DFT results

## monoclinic hafnium oxide, Zr$_{Hf}$-Ta$_{Hf}$, charge -1, spin 1, about C1 symmetry, nucleus: Ta with 7 O at 2.10 to 2.26 Å, part of the defect and with the most spin
DD-PBE0 on HSE06 geometries results
net spin on the atom (in its Voronoi cell): 1.222 electrons

## 4H-silicon carbide, substitutional vanadium impurity at the Si site paired with a substitutional As impurity at the Si site, 4H polytype, charge +1, spin 1/2, on the hexagonal site of Si and the quasi-cubic site of Si, about Cs symmetry, nucleus: Si with 4 C at 1.87 to 1.90 Å, 3.04 Å from the atom with the most spin
r²SCAN on HSE06 geometries results
net spin on the atom (in its Voronoi cell): 0.013 electrons